Computed values

crystal; symmetry; case; method; remark; result
CdPbTa2O7; Imma; -; LC-ωPBE; -; calculated E_g 8.50 eV
Hf2TaS5Te; P1; selenium replacing sulfur (SeS) (site 2 of 5), 1 of 20 replaced; r²SCAN+D3(BJ); doubtful: the cells may differ in a second way, such as a distortion that only some of them made, so their differences needn't come from the stated change; substitution energy 0.36 eV